compound; space group; case; functional; remark; result
Bi2TeS2; R3m; Fe(Bi), Wyckoff site 3a, (x, y, z) = (0, 0, 0), atomic chemical potentials minimizing the defect formation energy; r²SCAN+rVV10 with HSE06 band edges; -; "E_form at the VBM (q = +3) 0.42 eV; E_form at the VBM (q = +2) 0.62 eV; E_form at the VBM (q = +1) 0.85 eV; E_form at the VBM (q = 0) 1.11 eV; E_form at the VBM (q = -1) 1.99 eV"
WS2; P-6m2; Re on W's site, site 2h at 1/3 2/3 0.32, in the growth that favours it most; r²SCAN+rVV10 with HSE06 band edges; -; "E_form at the VBM (q = +1) 0.11 eV; E_form at the VBM (q = -1) 2.67 eV"
clinopyroxene zinc metasilicate; -; Al(Si), under the most favorable growth conditions for the defect; r²SCAN with HSE06 band edges; further charges may be stable; "E_form at the VBM (q = +1) 2.29 eV; E_form at the VBM (q = 0) 1.99 eV; E_form at the VBM (q = -1) 3.65 eV"
Bi2O2(TeO3); Aem2; Te on Bi's site, site 4c at 0.12 0.25 0, in the growth that favours it most; r²SCAN+rVV10 with HSE06 band edges; further charges may be stable; "E_form at the VBM (q = +1) -1.97 eV; E_form at the VBM (q = -1) 4.11 eV"
In2GeS4; Pnma; v(In), growth environment most conducive to this defect, lattice site 4c (0.12, 0.25, 0.64); r²SCAN with HSE06 band edges; -; "E_form at the VBM (q = +1) 2.25 eV; E_form at the VBM (q = -1) 2.52 eV; E_form at the VBM (q = -3) 3.54 eV"
SrP2; P21/c; Ge(P), 4e (0.43, 0.6, 0.28), under optimal growth conditions for forming this defect; r²SCAN with HSE06 band edges; -; "E_form at the VBM (q = +1) 0.71 eV; E_form at the VBM (q = 0) 1.00 eV; E_form at the VBM (q = -1) 1.76 eV"
Ba2CaAl2As4; C2/m; v(Ba), under the most favorable growth conditions for the defect; r²SCAN+rVV10 with HSE06 band edges; -; "E_form at the VBM (q = 0) 1.83 eV; E_form at the VBM (q = -1) 1.86 eV; E_form at the VBM (q = -2) 2.00 eV"
Mg6GeO8; Fm-3m; F(O), 24e (0.23, 0, 0), under optimal growth conditions for forming this defect; r²SCAN with HSE06 band edges; -; "E_form at the VBM (q = +1) -2.63 eV; E_form at the VBM (q = 0) 2.72 eV; E_form at the VBM (q = -1) 7.84 eV"